Within GFN1-xTB (tight binding), B6As5Sb [Pm] (-1% biaxial strain in the (100) plane) is found to have a theoretical band gap of 0.83 eV. Within vdW-DF2, CsCl-type cesium bromide (-0.8% biaxial strain in the (110) plane) is found to have an energy relative to the unstrained cell of 0.511 meV/atom and a mean in-plane stress, positive in tension of -0.243 GPa. Within DFT-PBEsol, Be2Cd3SSe4 [I-4m2, tetragonal] is found to have a lowest optical phonon at the zone centre (negative if imaginary) of 23.88 cm⁻¹. Within PET-OMat-S (machine-learned potential), Li2BaSiO4 (lithium barium orthosilicate) [I-42m, tetragonal] (-2% biaxial strain in the (100) plane) is found to have an energy relative to the unstrained cell of 3.636 meV/atom and a mean in-plane stress, positive in tension of -2.456 GPa. W3Au [Pm-3n, cubic] was studied in DFT-PBEsol, where its bulk modulus equals 296 GPa. Within HSEsol, LiCrS2 [C2/m, monoclinic] (at 6 GPa) (remark: doubtful: the k-points may have missed a band edge, or a crossing of bands) is found to have a theoretical band gap of 2.06 eV. Within SevenNet-0 (machine-learned potential), Ti2RhAl2 [R3m, rhombohedral] is found to have a lowest optical phonon at the zone centre (negative if imaginary) of 53.16 cm⁻¹. Within r²SCAN+D3(BJ), SeO2 [P212121] (+1.2% shear strain between [100] and [001]) is found to have an energy relative to the unstrained cell of 0.128 meV/atom and a shear stress of 0.210 GPa. In3AlN2P2 [Pmm2] was studied in DFT-HSE06, where its theoretical band gap equals 0.00 eV. Within MACE-MPA-0 (machine-learned potential), Cs2WBr6 (cesium hexabromotungstate(IV)) [Fm-3m, cubic] is found to have a shear modulus (Hill average) of 4.37 GPa, a Young's modulus (Hill average) of 10.76 GPa, an elastic constant C11 of 12.59 GPa, an elastic constant C12 of 3.70 GPa, an elastic constant C44 of 4.32 GPa and a Poisson's ratio (Hill average) of 0.231. Within DFT-r2SCAN, RuPd3Co2 [P3m1, trigonal] is found to have a reflectance at 589 nm of 73.45 %, a refractive index at 589 nm of 2.236, an extinction coefficient at 589 nm of 4.818, a refractive index at 193 nm of 0.962 and an extinction coefficient at 193 nm of 1.826. SeBr3 [Cm, monoclinic] (on the lattice of TeBr3) was studied in TASK (remark: doubtful), where its hole mass (harmonic mean over directions) equals 3.867 m_e. Ba6Bi3N2 [I4/mmm, tetragonal] (-1% uniaxial strain along [110]) was studied in DFT-PBEsol, where its density of states within about 0.4 eV of the Fermi level equals 1.119 states/eV per atom, its energy relative to the unstrained cell equals 0.431 meV/atom and its uniaxial stress, positive in tension equals -0.445 GPa. Within DFT-HSE06, Rb2MgCdF6 [Fm-3m] (-1% biaxial strain in the (001) plane) is found to have a volume of 15.2 Å³/atom. Mn6Te5S [R3] (+1.6% uniaxial strain along [11-20], other dimensions held) was studied in DFT (LDA), where its net magnetic moment equals 0.00 μB/atom. Cs2ReF6 (cesium hexafluororhenate(IV)) [P-3m1, trigonal] (+0.75% biaxial strain in the (0001) plane) was studied in DFT-r2SCAN, where its strain normal to the (0001) plane equals -0.782 %. As2TeO6 [Cmce, orthorhombic] was studied in DFT-r2SCAN, where its theoretical band gap equals 1.31 eV. Within DFT-HSE06, NiV2Se6 [C2/m] (on the lattice of NiNb2Se6) is found to have a density of states within about 0.2 eV of the Fermi level of 0.156 states/eV per atom. PbZnSSe [Cm, monoclinic] was studied in MACE-MPA-0 (machine-learned potential), where its lowest optical phonon at the zone centre (negative if imaginary) equals 33.07 cm⁻¹. TiCo3 [I4/mmm, tetragonal] was studied in DFT-PBEsol, where its density of states within about 0.2 eV of the Fermi level equals 1.277 states/eV per atom, its mean Fermi velocity equals 2.112 10⁵ m/s, its spin polarisation near the Fermi level equals -58.78 %, its shear modulus (Hill average) equals 80.38 GPa, its Young's modulus (Hill average) equals 213.7 GPa and its elastic constant C11 equals 267.4 GPa. Within DFT-PBEsol, In2Ga4AsPSb4 [Cm, monoclinic] (on the lattice of In2Al4AsPSb4) is found to have a density of states within about 0.4 eV of the Fermi level of 0.111 states/eV per atom. Within r²SCAN+rVV10, CrTeBr [C2/m, monoclinic] is found to have a hole mass (harmonic mean over directions) of 0.587 m_e and a largest spin moment on one atom of 3.290 μB. Within DFT-PBEsol, V2MoGe6 [C222] (remark: without LO-TO splitting) is found to have a highest zone-center phonon frequency of 285 cm-1. Nb3Al (triniobium aluminide) [P4/mmm, tetragonal] (+4.5% shear strain between [110] and [001]) was studied in DFT-r2SCAN, where its mean distance to the nearest neighbour equals 2.776 Å, its shortest distance from Nb to its first shell of neighbours equals 2.772 Å and its longest distance from Nb to its first shell of neighbours equals 3.394 Å.